We ran DFT (PBE) on Sc5YN6 (space group #12) and found that its shear modulus (Hill average) is 144.2 GPa, its Young's modulus (Hill average) is 344.6 GPa, its Poisson's ratio (Hill average) is 0.195, its longitudinal speed of sound in a polycrystal is 9.142 km/s, its transverse speed of sound in a polycrystal is 5.628 km/s and its elastic Debye temperature is 805.6 K. When LiGaO2 (lithium gallium oxide) (space group #123) is calculated with MACE-MPA-0 (machine-learned potential), the shear modulus (Hill average) is 116.2 GPa, the Young's modulus (Hill average) is 284.2 GPa, the elastic constant C11 is 292.7 GPa, the elastic constant C12 is 76.67 GPa, the elastic constant C13 is 96.07 GPa and the elastic constant C33 is 454.6 GPa. We ran SevenNet-l3i5 (machine-learned potential) on NaLiB2O4 (space group Pc) and found that its shear modulus (Hill average) is 23.05 GPa, its Young's modulus (Hill average) is 56.98 GPa, its highest zone-centre vibration of the computed cell is 1441 cm⁻¹, its Poisson's ratio (Hill average) is 0.236, its longitudinal speed of sound in a polycrystal is 5.593 km/s and its transverse speed of sound in a polycrystal is 3.288 km/s. When Ga4InPSb4 (space group #8) is calculated with DFT (PBEsol) (remark: doubtful), the shear modulus (Hill average) is 30.58 GPa, the Young's modulus (Hill average) is 77.05 GPa, the Poisson's ratio (Hill average) is 0.260, the Vickers hardness (empirical estimate) is 4.617 GPa, the longitudinal speed of sound in a polycrystal is 4.161 km/s and the transverse speed of sound in a polycrystal is 2.370 km/s.